Computed values

| Compound | Symmetry | Case | Method | Remark | Result | measured |
|---|---|---|---|---|---|---|
| tin silicide (SnSi11) | Cm | +3% isotropic strain within the (001) plane | GGA-PBEsol | - | lattice constant a 20.91 Å; lattice constant b 4.022 Å; lattice constant c 6.676 Å; density 2.709 g/cm³; mean distance to the nearest neighbour 2.389 Å; shortest distance from Sn to its first shell of neighbours 2.523 Å | - |
| palladium arsenide (PdAs2) | C2/c | - | GGA-PBEsol | - | hole mass (harmonic mean over directions) 0.377 m_e | - |
| intermetallic PtHg2 | P4/mmm | uniaxial strain ∥ [110]: +3%, transverse dimensions constant | GGA-PBEsol | without LO-TO splitting | top optical phonon 156 cm-1 | - |
| WMoS2Se2 | P3m1 | - | GFN1-xTB (tight binding) | - | volume 18.1 Å³/atom | - |
| magnesium silver phosphide (MgAg6P4) | P-6m2 | - | MACE-MPA-0 (machine-learned potential) | - | elastic constant C44 8.17 GPa; Poisson's ratio (Hill average) 0.464; longitudinal speed of sound in a polycrystal 3.566 km/s; transverse speed of sound in a polycrystal 0.921 km/s; elastic Debye temperature 120.0 K | - |
| W4S3Se5 | Cm | uniaxial strain ∥ [010]: -3% | PBE+D3(BJ) | - | energy relative to the unstrained cell 12.56 meV/atom; uniaxial stress, positive in tension -7.205 GPa | - |
| hafnium zirconium vanadium oxide (HfZrV2O8) | P422 | - | GGA-PBEsol | - | density 6.770 g/cm³; mean distance to the nearest neighbour 1.883 Å; lattice constant a 5.049 Å; lattice constant c 4.807 Å; mean distance from the V site to its 4 nearest neighbours 1.824 Å | - |
| PtMn | P4/mmm | +4.5% shear strain between [100] and [001] | GGA-PBEsol | - | density of states within about 0.4 eV of the Fermi level 0.527 states/eV per atom; largest spin moment on one atom 3.544 μB | unstrained PtMn (P4/mmm): ordered moment = 4.3 μB (for Mn, atomically ordered) |
| zinc-blende ZnSe | - | biaxially strained by -4.5% in the (001) plane, cell otherwise fixed | GW (G0W0 from PBEsol) | - | computed band gap 2.44 eV | unstrained ZnSe (cubic, F-43m): band gap = 2.67 eV (300 K) |
| PtZrS2Se2 | - | free-standing 2D crystal, ε_biax = +1.6% in plane | GFN1-xTB (tight binding) | - | hole mass (harmonic mean over directions) 1.367 m_e; energy relative to the unstrained cell 3.010 meV/atom; mean in-plane stress, positive in tension 0.781 N/m | - |
| Ti6C5N | P-3m1 | - | r²SCAN | - | density of states within about 0.4 eV of the Fermi level 0.185 states/eV per atom | - |
| Ta3Nb2C5 | Cm | +0.5% uniaxial strain along [001] | optB88-vdW | - | density of states within about 0.2 eV of the Fermi level 0.797 states/eV per atom | - |